DFT results

At the ωB97M-V/SMD//B3LYP-D4 with no outer waters level, aqueous [Zn(C6H4O2)(H2O)4] (octahedral, singlet, ligand bound by 2 phenolic O; ligand, in any protonation state: catecholate) shows a Wiberg bond order from Zn to the ligand's phenolic O of 0.16, a lowest Zn–OH2 Wiberg bond index of 0.08 and a maximum Zn–OH₂ Wiberg bond index of 0.10.